Computed values

Calculations on a Zn atom (bonded to 4 O at 1.91 to 2.01 Å) in amorphous gallium-zinc oxide (2:1 Ga:Zn) (melt-quench model no. 6, without defects) with LAK on r²SCAN geometries (remark: such values missed their lab check; a learned potential made the glass) yield a C_Q(⁶⁷Zn) of -13.1 MHz. With r²SCAN with semicore states, we obtain for a Zn atom (bonded to 4 O at 1.86 to 2.05 Å) in In-Ga-Zn oxide (amorphous, 2:3:1 metal atomic ratio) (melt-quench model no. 5, without defects) (remark: such values missed their lab check; a learned potential made the glass) a C_Q(⁶⁷Zn) of 26.4 MHz. Calculations on a Zn atom (bonded to 4 O at 1.92 to 2.16 Å) in amorphous indium-zinc oxide (1:2 In:Zn) (melt-quench model no. 4, without defects) with r²SCAN with semicore states (remark: such values missed their lab check; a learned potential made the glass) yield a C_Q(⁶⁷Zn) of 26.6 MHz. Calculations on a Zn atom (bonded to 5 O; to 4 O without the defect; 2.39 Å from the defect) at interstitial H (charge -1; as a hydroxyl; nearest metals Zn at 2.3 Å, Zn at 2.4 Å, In at 2.5 Å, Zn at 2.7 Å and Ga at 2.8 Å) in In-Ga-Zn oxide (amorphous, 5:1:3 metal atomic ratio) with LAK on r²SCAN geometries (remark: such values missed their lab check; a learned potential made the glass; the structure isn't a minimum in HSE06; it may ionize in a larger cell; metals trap two of the electrons, and in HSE06 such forms are almost never as stable as charge +1; includes a lasting rearrangement of the glass; the sign means little, as η is near 1) yield a C_Q(⁶⁷Zn) of -14.9 MHz.